DFT results

* adsorbed Ni atom on an isolated single layer of 2D arsenic in the buckled honeycomb phase: hybrid DFT (HSE06) stable defect charge q (EF = midgap) 0.00 e, highest thermodynamically stable charge state 1 e, stable charge state, min. -1 e
* the transition state for diffusion of O into the Ru(0001) surface, the most weakly bound atom of an adsorbed layer of 15.7 O atoms/nm² (9 per cell), with the others left on the surface, between its most stable site on the surface and that up to 2.15 Å deep: rev-vdW-DF2 vibrational wavenumber of O in the frozen host (lower of two modes normal to the path) 611 cm^-1, larger of the two oxygen normal-mode frequencies transverse to the reaction path with the host immobilized 780 cm^-1